{"formula": "ScGa2F9", "sg": "P-3m1", "xc": "LDA", "remark": "doubtful: it includes the strain energy of another functional's geometry", "excess enthalpy over a mechanical mixture of Pm3̄m ScF₃ and Pm3̄m GaF₃ [meV atom⁻¹]": -12.37}